We ran r2SCAN+rVV10 on a shorted capacitor of tetragonal (P4mm) BaTiO3 (001) on SrO-ended SrRuO3(001) and under TiN(001) (17 cation planes thick, ending in TiO2, cubic perovskite SrRuO3 and rock-salt TiN strained to fit the film, abrupt single-domain model, polarized away from the top interface, reached by spontaneous reversal from the opposite polarity, at the interface that the polarization points toward) (remark: not checked against measurements; the top electrode is strained by up to 6.1%) and found that its number of contacts per unit area between film Ti and electrode Sr atoms is 25.4 per nm², its d_min(Ti_film–Sr_electrode) is 3.41 Å, its mean interfacial bond length between film Ti and electrode Sr is 3.41 Å, its number of contacts per unit area between film Ba and electrode Sr atoms is 6.4 per nm², its d_min(Ba_film–Sr_electrode) is 4.00 Å and its mean interfacial bond length between film Ba and electrode Sr is 4.00 Å.

We ran r2SCAN+rVV10 on a tetragonal-phase (P4mm) PbTiO3 (001) capacitor with a SrO-ended SrRuO3(001) lower electrode and a SrO-ended SrMoO3(001) upper electrode, shorted (17 cation planes thick, ending in TiO2, cubic perovskite SrRuO3 and cubic perovskite SrMoO3 strained to fit the film, abrupt single-domain model, polarized away from the top interface, reached by spontaneous reversal from the opposite polarity, at the interface that the polarization points toward) (remark: not checked against measurements; the film reconstructed here) and found that its number of contacts per unit area between film Ti and electrode Sr atoms is 26.6 per nm², its d_min(Ti_film–Sr_electrode) is 3.44 Å, its mean interfacial bond length between film Ti and electrode Sr is 3.44 Å, its number of contacts per unit area between film Pb and electrode Sr atoms is 6.6 per nm², its d_min(Pb_film–Sr_electrode) is 4.00 Å and its mean interfacial bond length between film Pb and electrode Sr is 4.00 Å.